First-principles data

According to N12-SX, CuHg₂GaS₄ (#121) has a calculated band gap of 1.08 eV. According to HSEsol, ZrNbC (#156) (1 + 1 superlattice) has a calculated band gap of 0.00 eV. At the BLYP level, IrGeP (#31) (remark: doubtful: the gap is so narrow that the bands may be crossed or inverted) shows a calculated band gap of 0.09 eV. According to GGA-PBEsol, calcium bromide chloride (#113) (2 + 2 superlattice) has a calculated band gap of 4.70 eV. According to rVV10, TaNbS4 (P3m1) (2 + 2 superlattice) has a calculated band gap of 0.00 eV. At the MVS level, TaNbPd₂ (#51) (1 + 1 superlattice) shows a calculated band gap of 0.00 eV. At the HSE06 level, ScTaN₂ (#160) (remark: doubtful) shows a calculated band gap of 0.36 eV. At the HSEsol level, MnSeS (#156) (1 + 1 superlattice) shows a calculated band gap of 0.00 eV. According to PBEsol+SOC, SmInSe₂ (#166) has a calculated band gap of 0.00 eV. At the HSE06 level, hafnium dioxide (#31) shows a calculated band gap of 5.48 eV. As measured, HfO2 (phase not stated) has a band gap of 5.8 eV (approximate value). At the r²SCAN level, TiPtGeSi (#6) shows a calculated band gap of 0.00 eV. At the HSE06 level, Mo₃Rh (#223) shows a calculated band gap of 0.00 eV.